[GGA-PBEsol] Ti5MnRh4 (space group #123): average DOS within approximately ±0.2 eV of the Fermi level = 0.749 states/eV per atom, VRH shear modulus G = 65.79 GPa, Young's modulus (Voigt–Reuss–Hill average) = 178.4 GPa, second-order elastic constant C11 = 320.8 GPa, second-order elastic constant C12 = 129.1 GPa, second-order elastic constant C13 = 165.8 GPa
[GGA-PBEsol] Y2Ni2Ga (space group Immm), (010) surface, 13.2 Å film: average DOS within approximately ±0.2 eV of the Fermi level = 0.819 states/eV per atom
[r²SCAN+SOC] Ru2Ir3Zn (space group P4/mmm): average DOS within approximately ±0.2 eV of the Fermi level = 0.680 states/eV per atom
[r²SCAN+SOC] KRh2P2(101) slab (space group #139), 3.7 Å thick layer: average DOS within approximately ±0.2 eV of the Fermi level = 0.886 states/eV per atom
[r²SCAN+SOC] La5Se4S(100) slab (space group #139), 8.5 Å thick layer (remark: doubtful): average DOS within approximately ±0.2 eV of the Fermi level = 0.690 states/eV per atom
[r²SCAN] Ti4Rh5Al(110) slab (space group #123), 6.2 Å thick layer: average DOS within approximately ±0.2 eV of the Fermi level = 0.804 states/eV per atom
[r²SCAN+SOC] LaN2 (space group C2/c), (010) surface, 8.2 Å film: average DOS within approximately ±0.2 eV of the Fermi level = 0.572 states/eV per atom
[HSE12] TaMo6 (space group #148): average DOS within approximately ±0.2 eV of the Fermi level = 0.367 states/eV per atom
[r²SCAN] MgIrGe (space group P-62m), (10-10) surface, 22.8 Å film: average DOS within approximately ±0.2 eV of the Fermi level = 0.398 states/eV per atom
[LDA] YNbSi(100) slab (space group #139), 7.9 Å thick layer: average DOS within approximately ±0.2 eV of the Fermi level = 1.194 states/eV per atom
[r²SCAN] InGaTe, film with its surfaces parallel to the (11-20) planes, ~8 Å thick: average DOS within approximately ±0.2 eV of the Fermi level = 0.226 states/eV per atom
[LDA] In5N2PAs2 (space group #44): average DOS within approximately ±0.2 eV of the Fermi level = 0.041 states/eV per atom
[AM05] Ag3O4, film with its surfaces parallel to the (010) planes, ~9 Å thick: average DOS within approximately ±0.2 eV of the Fermi level = 0.579 states/eV per atom
[r²SCAN] SnCoGe (space group F-43m), (110) surface, 18.7 Å film (remark: doubtful: the k-mesh, or the interpolation on it, may be too coarse): average DOS within approximately ±0.2 eV of the Fermi level = 0.578 states/eV per atom
[mBEEF] IrSbAs, film with its surfaces parallel to the (001) planes, film thickness ~9 Å, plane indexed on the ordered lattice, Bi replacing the outermost As atoms: average DOS within approximately ±0.2 eV of the Fermi level = 0.482 states/eV per atom
[HSE] Pt2Cu13(010) slab (space group #2), 10.7 Å thick layer: average DOS within approximately ±0.2 eV of the Fermi level = 0.270 states/eV per atom